Computed values

| Formula | Symmetry | Case | Functional | Acceptor ionization energy [eV] | Energy separation between the deepest defect level and the nearest band edge [eV] | Photon energy ħω_max at the maximum of the defect emission band [eV] | Classical capture barrier [eV] |
|---|---|---|---|---|---|---|---|
| YSb4I15 | P-1 | Sn on Sb's site | r2SCAN+rVV10, against HSE06's band edges | 1.00 | 1.00 | 1.26 | 0.84 |